formula & symmetry & theory & average distance from Zr to its 5 nearest neighbors [Å] \\
\hline
Hf$_{5}$Zr$_{3}$N$_{8}$O$_{4}$ & Imm2 & HSE06 & 2.112 \\